First-principles data

## first transition state in the aqueous cleavage of the Ga-O bond of Ga(OH)2(H2O)-OGa(OH)2(H2O) (a cluster model of Ga2O3) by two HF, 3 further explicit waters, etchant at 1 mol/L, its parts already together, a path on which the metal first binds the new group; at this point: Ga-F forms
B3LYP-D4/C-PCM results
angle between the forming bond and the bond to the leaving group: 79 degrees